Formula	System	Method	Remark	Centre-to-ligand Ir–I distance [Å]	I–Ir–I interatomic angle [degrees]
gaseous IrI3	name: iridium triiodide	ωB97X-D3(BJ)	a ground state's spin is unsure	2.462	103